We ran MACE-MPA-0 (machine-learned potential) on CoWMo2Si8 [Immm] (remark: doubtful: the cell and its end members may not have kept one structure) and found that its mixing enthalpy with respect to Cmmm WMoSi4 and Cmmm CoMoSi4 is 9.191 meV atom⁻¹.